First-principles data

Formula & Symmetry & System & Theory & Remark & ε(0) & experimental value \\
\hline
K5AuP2 & R-3m, #166 & - & DFT (PBEsol) & doubtful & 14.7 & - \\
CdAl2Te4 & P-42m, #111 & - & DFT-LDA & - & 11.0 & - \\
InAlS3 & R3c, #161 & - & DFT (PBEsol) & - & 18.1 & - \\
C13H17F2N5O2Pt & P-1, #2 & - & r2SCAN+D3(BJ) & - & 4.6 & - \\
SrSbO3 & C2/m, #12 & - & DFT (PBEsol) & - & 36.4 & - \\
Zn2HfZrN4 & P2/m & - & DFT (PBEsol) & - & 79.7 & - \\
Ba2HfO4 & I4/mmm, #139 & -0.5% biaxial strain in the (110) plane & DFT (PBEsol) & - & 32.0 & - \\
ordered Ge0.5Si0.5O2 & I4_1md, #109 & - & DFT (r2SCAN) & - & 12.4 & - \\
6H-ZnS & - & - & DFT (PBEsol) & - & 9.0 & ZnS (phase not stated): static permittivity 8.7 (polycrystal, static (0 Hz)) \\
Li2MgCdSb2 & P-4m2, #115 & - & DFT (PBEsol) & doubtful & 17.4 & - \\
Cd3BeSSe3 & P3m1, #156 & - & DFT (PBEsol) & doubtful & 12.5 & - \\
spinel Ge2SiN4 & - & -2.25% biaxial strain in the (001) plane & DFT (PBEsol) & - & 15.2 & - \\
CsTlSe & P4/nmm, #129 & - & DFT (PBEsol) & doubtful & 14.1 & - \\
YBO2Se & Cmc2_1, #36 & - & SG4 & - & 10.0 & - \\
CsAlSe2 & C2/c, #15 & - & DFT (PBEsol) & - & 8.1 & - \\
GaBN2 & P-4m2, #115 & - & DFT (PBEsol) & - & 10.6 & - \\